Calculated properties

DFT (PBEsol) run on AgCd, (11-20) film, around 8 angstroms thick, outermost silver swapped out for zinc finished: WF = 4.25 eV